Calculated properties

With rev-vdW-DF2//r2SCAN+rVV10, we obtain for the etch step (*O)3Si(NH2) + HF(g) + H2O(g) → (*O)2SiF(NH2) + *OH + H2O(g) (HF breaking the Si-O back bond, with H2O as the proton's relay) on α-cristobalite SiO2(101) with 4.9 single silanols per nm² (1.63 nm² cell) (remark: r2SCAN+rVV10 missed its lab check on barriers; a better way to the gas may need less) an overall barrier (largest rise from any state to a later one, desorption included) of 1.58 eV.

Calculations on migration of the O atom deeper into Rh at its (110) surface (1.6 O atoms per nm², from the lowest-energy adsorption site to the lowest-energy subsurface site at depth ≤ 2.15 Å) with rev-vdW-DF2 yield an overall barrier (without zero-point energy) of 3.69 eV, a zero-point correction to the barrier of -0.01 eV and a rate prefactor (300 °C) of 4.1e+12 s⁻¹.